Computed values

Rh2SnAs (space group P21/m), (001) surface; r2SCAN+rVV10; work function: 4.52 eV
CoNi2 (space group P63/mmc), (10-10) surface; r²SCAN; work function: 4.87 eV
(114) tetragonal Li-Ta-Os compound LiTa<sub>3</sub>Os<sub>4</sub> surface (space group #139); r²SCAN; work function: 4.78 eV
(10-11) NiAs-type vanadium monophosphide surface; r²SCAN; work function: 4.09 eV